SnGe₂Se₃ (C2/m) by DFT (PBE) => shortest distance from Sn to its first shell of neighbours 2.912 Å, longest distance from Sn to its first shell of neighbours 3.050 Å
SnGeGaSb₃Te₈ (Pm) by PBE+D3(BJ) => shortest distance from Sn to its first shell of neighbours 3.002 Å, longest distance from Sn to its first shell of neighbours 3.047 Å
SnGe₁₀Si (Pm) by r2SCAN meta-GGA => shortest distance from Sn to its first shell of neighbours 2.567 Å, longest distance from Sn to its first shell of neighbours 2.617 Å
SnGeSi₄N₈ (Pm) by DFT (PBE) => shortest distance from Sn to its first shell of neighbours 1.956 Å, longest distance from Sn to its first shell of neighbours 2.037 Å
Sn₃Si₅ (Cm) by DFT-LDA => shortest distance from Sn to its first shell of neighbours 2.529 Å, longest distance from Sn to its first shell of neighbours 2.717 Å
SnReS4 (P2/m) by r2SCAN+rVV10 => shortest distance from Sn to its first shell of neighbours 2.590 Å, longest distance from Sn to its first shell of neighbours 2.596 Å
Au3CdSn (P3m1), +3.6% shear strain between [11-20] and [0001] by DFT (PBEsol) (remark: doubtful) => shortest distance from Sn to its first shell of neighbours 2.754 Å, longest distance from Sn to its first shell of neighbours 3.388 Å
In3AuSn (Cm) by DFT (PBEsol) => shortest distance from Sn to its first shell of neighbours 3.118 Å, longest distance from Sn to its first shell of neighbours 3.498 Å
ReSnSe₂Te₂ (Pm) by r2SCAN+rVV10 => shortest distance from Sn to its first shell of neighbours 2.765 Å, longest distance from Sn to its first shell of neighbours 3.046 Å
TaTi2SnSe8 (P2/m) by PBE+D3(BJ) => shortest distance from Sn to its first shell of neighbours 2.703 Å, longest distance from Sn to its first shell of neighbours 2.726 Å
Sn4S5Se2Te (Cm) by r2SCAN meta-GGA => shortest distance from Sn to its first shell of neighbours 2.582 Å, longest distance from Sn to its first shell of neighbours 2.887 Å
Ag5NiSn2 (Pm) by DFT (PBEsol) => shortest distance from Sn to its first shell of neighbours 2.757 Å, longest distance from Sn to its first shell of neighbours 3.081 Å
Sn2Ge2STe3 (Cm) by DFT (PBE) => shortest distance from Sn to its first shell of neighbours 2.761 Å, longest distance from Sn to its first shell of neighbours 3.346 Å
Sn₂Ge₂SeSTe₂ (Pm) by rev-vdW-DF2 => shortest distance from Sn to its first shell of neighbours 2.651 Å, longest distance from Sn to its first shell of neighbours 2.948 Å
Sn₂Na₆S₇ (C2/c) by DFT (PBE) => shortest distance from Sn to its first shell of neighbours 2.390 Å, longest distance from Sn to its first shell of neighbours 2.466 Å
Pb2Sn2S3Se (Pm) by DFT (PBEsol) => shortest distance from Sn to its first shell of neighbours 2.798 Å, longest distance from Sn to its first shell of neighbours 3.014 Å
PtSn₃S₆Se₂ (Cm) by r2SCAN+D3(BJ) => shortest distance from Sn to its first shell of neighbours 2.551 Å, longest distance from Sn to its first shell of neighbours 2.679 Å
SnGeO₃ (C2/m) by r2SCAN+D3(BJ) => shortest distance from Sn to its first shell of neighbours 2.099 Å, longest distance from Sn to its first shell of neighbours 2.136 Å
SnSSe (Cm) by PBE+D3(BJ) => shortest distance from Sn to its first shell of neighbours 2.571 Å, longest distance from Sn to its first shell of neighbours 2.732 Å
Sn₃GeSi₂N₈ (Pm) by DFT (PBEsol) => shortest distance from Sn to its first shell of neighbours 1.981 Å, longest distance from Sn to its first shell of neighbours 2.074 Å
Mo₂Sn₂N₅F₅ (Pm) by DFT (PBEsol) => shortest distance from Sn to its first shell of neighbours 1.952 Å
SnSi₃O₈ (C2) by DFT (PBEsol) => shortest distance from Sn to its first shell of neighbours 1.940 Å, longest distance from Sn to its first shell of neighbours 1.948 Å
Sn3GeSi8 (Cm) by DFT (PBEsol) => shortest distance from Sn to its first shell of neighbours 2.543 Å, longest distance from Sn to its first shell of neighbours 2.616 Å
Sn₄Ni₃Pd (Pm) by DFT (PBEsol) => shortest distance from Sn to its first shell of neighbours 2.498 Å, longest distance from Sn to its first shell of neighbours 2.805 Å